| Crystal | System | Functional | Remark | ²⁷Al isotropic hyperfine coupling constant [MHz] | ²⁷Al anisotropic hyperfine constant b (A∥ = a + 2b) [MHz] |
|---|---|---|---|---|---|
| wurtzite aluminum nitride | Cd-for-Al substitution (Cd_Al), charge +1, spin 1, about C1 symmetry, nucleus: Al with 4 N at 1.87 to 1.89 Å, 1.89 Å from the atom with the most spin, the higher in isotropic coupling's size of 2 such | PBEsol on HSE06 geometries | the isotropic part lacks core polarization | -9.69 | 0.54 |